First-principles data

- Ca6HgO8 (Fm-3m): r2SCAN largest site-resolved magnetic moment 0.35 μ_B, magnetisation μ_0M 0.00 T, E(lowest non-FM order) − E(FM) -21 meV per magnetic atom
- Co2N (Cmmm): r2SCAN largest site-resolved magnetic moment 1.57 μ_B, magnetisation μ_0M 1.25 T, abs(P(E_F)) 45 %, E(lowest non-FM order) − E(FM) 16 meV per magnetic atom
- tetragonal Mn5PtAs2 (No. 115): r2SCAN+rVV10 (remark: the magnetic order is undecided) largest site-resolved magnetic moment 4.03 μ_B, magnetisation μ_0M 0.00 T, abs(P(E_F)) 0.00 %, E(lowest non-FM order) − E(FM) -150 meV per magnetic atom
- orthorhombic Cu2IrO5 (No. 65): r2SCAN (remark: the magnetic order is undecided) largest site-resolved magnetic moment 0.56 μ_B, magnetisation μ_0M 0.00 T, abs(P(E_F)) 0.00 %, E(lowest non-FM order) − E(FM) -1 meV per magnetic atom
- triclinic NiSb3O6 (No. 2): r2SCAN+U+rVV10 (remark: the magnetic order is undecided) largest site-resolved magnetic moment 1.70 μ_B, magnetisation μ_0M 0.08 T, E(lowest non-FM order) − E(FM) -9 meV per magnetic atom
- monoclinic Mn5AgGe4 (No. 11): r2SCAN largest site-resolved magnetic moment 3.73 μ_B, magnetisation μ_0M 1.27 T, abs(P(E_F)) 13 %, E(lowest non-FM order) − E(FM) 4 meV per magnetic atom
- FeNiGe (P63/mmc): r2SCAN largest site-resolved magnetic moment 2.79 μ_B, magnetisation μ_0M 0.00 T, abs(P(E_F)) 0.00 %, E(lowest non-FM order) − E(FM) -50 meV per magnetic atom
- tetragonal Cr3Ni3Pd (No. 123): r2SCAN largest site-resolved magnetic moment 2.94 μ_B, magnetisation μ_0M 0.13 T, abs(P(E_F)) 27 %, E(lowest non-FM order) − E(FM) -210 meV per magnetic atom
- B19 VPt (No. 51): r2SCAN largest site-resolved magnetic moment 1.33 μ_B, magnetisation μ_0M 0.00 T, abs(P(E_F)) 0.00 %, E(lowest non-FM order) − E(FM) -121.2 meV per magnetic atom
- rhombohedral InMoO3 (No. 161): HSEsol largest site-resolved magnetic moment 1.64 μ_B, magnetisation μ_0M 0.00 T, E(lowest non-FM order) − E(FM) -33 meV per magnetic atom
- ScGa2CrSe6 (P21/c): r2SCAN+rVV10 largest site-resolved magnetic moment 2.92 μ_B, magnetisation μ_0M 0.00 T, E(lowest non-FM order) − E(FM) -6 meV per magnetic atom
- Sr3VSb3 (C2/m): r2SCAN (remark: the magnetic order is undecided) largest site-resolved magnetic moment 2.24 μ_B, magnetisation μ_0M 0.00 T, abs(P(E_F)) 0.00 %, E(lowest non-FM order) − E(FM) -2 meV per magnetic atom
- Y2Fe2GaGe2Si (Amm2): r2SCAN largest site-resolved magnetic moment 2.69 μ_B, magnetisation μ_0M 0.42 T, abs(P(E_F)) 0.00 %, E(lowest non-FM order) − E(FM) 6 meV per magnetic atom
- monoclinic NiFeHfO5 (No. 14): r2SCAN+U largest site-resolved magnetic moment 3.89 μ_B, magnetisation μ_0M 0.00 T, E(lowest non-FM order) − E(FM) -104 meV per magnetic atom
- tetragonal NiOsO4 (No. 109): r2SCAN+U largest site-resolved magnetic moment 1.57 μ_B, magnetisation μ_0M 0.01 T, abs(P(E_F)) 21 %
- tetragonal Cs3RuO2 (No. 136): r2SCAN largest site-resolved magnetic moment 1.67 μ_B, magnetisation μ_0M 0.19 T
- hexagonal Cs2CuO2 (No. 191): r2SCAN+U+rVV10 largest site-resolved magnetic moment 0.49 μ_B, magnetisation μ_0M 0.00 T, abs(P(E_F)) 0.00 %, E(lowest non-FM order) − E(FM) -26 meV per magnetic atom
- FrFe2Cl7 (R-3m): r2SCAN+U (remark: the magnetic order is undecided) largest site-resolved magnetic moment 4.03 μ_B, magnetisation μ_0M 0.00 T, E(lowest non-FM order) − E(FM) 0.0 meV per magnetic atom
- SrZrSi (Pmmn): r2SCAN largest site-resolved magnetic moment 0.10 μ_B, magnetisation μ_0M 0.00 T, abs(P(E_F)) 2 %, E(lowest non-FM order) − E(FM) 294 meV per magnetic atom
- monoclinic BaTi3Ga5 (No. 12): r2SCAN largest site-resolved magnetic moment 0.46 μ_B, magnetisation μ_0M 0.02 T, abs(P(E_F)) 5 %
- MnIrB (P-62m): r2SCAN largest site-resolved magnetic moment 3.45 μ_B, magnetisation μ_0M 0.00 T, abs(P(E_F)) 0.00 %, E(lowest non-FM order) − E(FM) -76 meV per magnetic atom
- triclinic Ba2V2Se5 (No. 2): r2SCAN (remark: the magnetic order is undecided) largest site-resolved magnetic moment 1.91 μ_B, magnetisation μ_0M 0.17 T, E(lowest non-FM order) − E(FM) 0.0 meV per magnetic atom
- monoclinic Ti2VO6 (No. 4): r2SCAN+U (remark: the magnetic order is undecided) largest site-resolved magnetic moment 0.78 μ_B, magnetisation μ_0M 0.13 T, E(lowest non-FM order) − E(FM) 0.0 meV per magnetic atom
- monoclinic Ag2RhHfO5 (No. 12): r2SCAN largest site-resolved magnetic moment 0.47 μ_B, magnetisation μ_0M 0.00 T, E(lowest non-FM order) − E(FM) -1 meV per magnetic atom